Q: What does PET-MAD-S 1.6 (machine-learned potential) give for Li2NaSi (I4/mmm)?
A: The bulk modulus K is 31 GPa.

Task: estimate the PET-OMat-S (machine-learned potential) result for Al₂Ga₂P₂AsSb (P4̄) (2/2 superlattice).
Answer: bulk modulus K 65 GPa

Q: What does MACE-MPA-0 (machine-learned potential) give for In₂MnAlO₆ (P6̄m2) (1/1 superlattice)?
A: The bulk modulus K is 170 GPa.

Task: estimate the EAM (force field) result for Ti₄CoNiCu₂ (P2₁/m) (2/2 superlattice).
Answer: bulk modulus K 115 GPa

Q: What does MACE-MPA-0+D3(BJ) (machine-learned potential) give for AlGaP2 (P-4m2) (3 + 3 superlattice)?
A: The bulk modulus K is 92 GPa.

Q: What does PET-OMAD-S (machine-learned potential) give for AgAlSeS (P4̄) (2/2 superlattice)?
A: The bulk modulus K is 64 GPa.

Q: What does PET-OMat-S (machine-learned potential) give for Li₂Mg₂BiAs (Pmm2) (3/3 superlattice)?
A: The bulk modulus K is 42 GPa.

Q: What does SevenNet-0 (machine-learned potential) give for Bi2FeRuO6 (R3) (1 + 1 superlattice)?
A: The bulk modulus K is 84 GPa.